am-Ga2O3, Ga atom (bonded to 5 O at 1.89 to 2.16 Å), defect-free, quenched sample 5 by r2SCAN with semicore states (remark: such values missed their lab check; a learned potential made the glass) → ⁷¹Ga quadrupole coupling constant (C_Q) 9.2 MHz
a-Ga-Zn-O (cation ratio Ga:Zn = 2:1), Ga atom (bonded to 5 O; to 4 O without the defect; 3.70 Å from the defect) at interstitial H (charge -1; as H on metal; nearest metals Ga at 1.6 Å, Zn at 1.8 Å, Ga at 3.0 Å, Ga at 3.1 Å and Ga at 3.2 Å) by HSE06 on r2SCAN geometries (remark: such values missed their lab check; a learned potential made the glass; usually not the lowest form at this charge; includes a lasting rearrangement of the glass) → ⁷¹Ga quadrupole coupling constant (C_Q) 15.5 MHz